Computed values

compound, symmetry, system, functional, result, measured
MgSn5O6, Pm, -, PBE+D3(BJ), cell length a 6.060 Å; length of lattice vector b 3.875 Å; lattice parameter c 8.983 Å; mass density 5.659 g/cc; average nearest-neighbor distance 2.146 Å; conventional unit cell angle β 96.83 deg, -
LaYTaNbO8, P2, -, PBE, average nearest-neighbor distance around Ta (CN = 6) 2.041 Å; average nearest-neighbor distance around Nb (CN = 6) 2.042 Å, -
A-type yttrium oxide, P-3m1, "(0001) face, 5.8 Å thick layer", BLYP, calculated minimum direct band gap 4.056 eV, bulk Y2O3 (Ia-3): band gap = 5.6 eV (approximate)
Si₂Ge₂H, -, sheet, HSE06@PBE, electron affinity (EA) 3.63 eV, -